Calculated properties

formula & system & method & mean lattice thermal conductivity in r2SCAN with dispersion forces at 300 K [W/(m K)] & lattice thermal conductivity in its worst direction at 300 K by the Boltzmann equation in r2SCAN [W/(m K)] & ratio of the best direction's lattice thermal conductivity to the worst's at 300 K by the Boltzmann equation in r2SCAN & mean width of the phonons, as a share of their frequency, at 300 K by the Boltzmann equation in r2SCAN [%] & share of the lattice thermal conductivity that is tunnelling between modes at 300 K by the Boltzmann equation in r2SCAN [%] & lab value \\
\hline
rhombohedral WS$_2$ & temperature: 300 & Boltzmann equation in r²SCAN+rVV10 & 132.5 & 2.64 & 74.64 & 0.14 & 0.02 & WS2 (P63/mmc): thermal conductivity 53 W/(m K) (bilayer) \\